Task: estimate the PBE0-D3(BJ)/SMD//B3LYP-D4 result for the aqueous cleavage of the In-N bond of In(NH2)2(NH3)-NHIn(NH2)2(NH3) (a cluster model of InN) by HF with H3O⁺ (3 further explicit waters, etchant at 1 mol/L, its parts already together, an alternative to the lowest path found, direct path with no adduct) (remark: this method missed its lab check; the metal has fewer neighbors than in many solids, so may react far more easily than its film; the metal may hold too few waters; ωB97M-V's barriers on metals are below measured ones; forms with a further bridge, which can be much lower, were left out).
Answer: Gibbs energy barrier at 25 °C (largest rise from the reactants or any minimum reached first) 97.3 kJ/mol

Task: estimate the PBE0-D3(BJ)/SMD//B3LYP-D4 result for the reaction of the F⁻ ion with SiH(SiH$_3$)F-H (a cluster model of Si) in water that breaks the Si-H bond (with 3 extra explicit water molecules and 1 M etchant, via an associative route) (remark: this method missed its lab check).
Answer: Gibbs energy barrier at 25 °C (largest rise from the reactants or any minimum reached first) 83.9 kJ/mol and log10 of the Eyring rate per bond in s⁻¹ (25 °C, 1 mol/L of etchant) -1.9

Q: What does LC-ωPBE-D3(BJ)/SMD//B3LYP-D4 give for the aqueous cleavage of the Ge-Ge bond of Ge(GeH3)2(OH)-GeH3 (a cluster model of germanium) by F⁻ with NH4⁺ (3 further explicit waters, etchant at 1 mol/L, its parts already together, an alternative to the lowest path found, associative path) (remark: this method missed its lab check; rough, as a constrained structure stands in for a saddle; ωB97M-V's barriers for Ge and SiGe are far above those from measured etch rates)?
A: The Gibbs energy barrier at 25 °C (largest rise from the reactants or any minimum reached first) is 142.2 kJ/mol.

Task: estimate the ωB97M-V/C-PCM//B3LYP-D4 result for the oxidation of the Ge–H bond in the Ge cluster model GeH$_2$(GeH$_3$)-H by H$_2$SO$_5$ in aqueous solution (extra explicit H2O: 3, etchant: 1 M and preassociated, oxidation: single-step) (remark: this method missed its lab check; B3LYP-D4 and ωB97M-V disagree, so the saddle may be misplaced; probably too high, as this functional overestimates saddles with a long O-O bond; ωB97M-V's barriers for Ge and SiGe are far above those from measured etch rates).
Answer: Gibbs energy barrier at 25 °C (largest rise from the reactants or any minimum reached first) 154.4 kJ/mol and log10 of the Eyring rate per bond in s⁻¹ (25 °C, 1 mol/L of preassociated etchant) -14.3